Simulation summary

* orthorhombic Fe$_{2}$IrRuSi$_{4}$Sr$_{2}$ (C222, No. 21): LDA net magnetization 0.1 μB/atom
* Ti2Co2Ag (Immm): PBEsol net magnetization 0.1 μB/atom
* Co2Ni4In2BC (I4/mmm), on the lattice of Ir2Ni4In2BC: r2SCAN net magnetization 0.3 μB/atom
* KErS2 (R-3m): MS-PBEl (remark: not the ground state) net magnetization 0.8 μB/atom
* rhombohedral manganese sulfide (MnS$_{2}$) (R$\bar{3}$m, No. 166): optB88-vdW net magnetization 1.0 μB/atom
* rhombohedral vanadium lead oxide (VPbO$_{2}$) (R$\bar{3}$m, No. 166), +3% [1$\bar{1}$00] uniaxial strain, lateral dimensions fixed: PBEsol net magnetization 0.4 μB/atom
* FeCo2AlC (P4/mmm): r2SCAN net magnetization 0.8 μB/atom
* Mn3HgS3Te (Pmm2): HSE06 (remark: not the ground state) net magnetization 1.9 μB/atom
* Fe3GaGe2 (Cmmm): r2SCAN net magnetization 1.0 μB/atom
* tetragonal Ti$_{2}$PtAu intermetallic (P4/mmm, No. 123), using the Ti$_{2}$PtPd cell parameters: LDA (VWN) net magnetization 0.0 μB/atom
* NiIr7 (Fm-3m): mBEEF net magnetization 0.3 μB/atom
* trigonal Mn$_{3}$Al$_{2}$Sn intermetallic (P$\bar{3}$m1, No. 164): HSE06 (remark: doubtful: it relaxed to a cell whose proportions differ from the given one's by over 8%) net magnetization 2.0 μB/atom